DFT results

[DFT (LDA)] Cs2K2NiO4 [Cm, no. 8] (remark: doubtful: it includes the strain energy of another functional's geometry): enthalpy of formation = -1.44 eV per atom
[rVV10] TaW2S6 [Cm, no. 8]: electronic density of states near the Fermi level (within about 0.2 eV) = 0.321 states/eV per atom